Simulation summary

With r2SCAN, we obtain for CsAgO₂ (space group Cmcm, #63) a ρ_calc of 4.65 g cm⁻³ and an energy above the lowest-energy combination of other phases of -28 meV atom⁻¹.